Computed values

Q: What does r²SCAN+rVV10 give for the reaction WF6 → WF5* + F* (dissociative adsorption) on adsorbate-free InAs(110) (1.57 nm² cell)?
A: The TS distance between the W and As atoms that become bonded is 2.56 Å, the TS distance between the F and In atoms that become bonded is 2.02 Å, the R(W-F) in the transition-state geometry, bond broken is 3.08 Å and the lower bound on ν_imag at the transition state is 86 1/cm.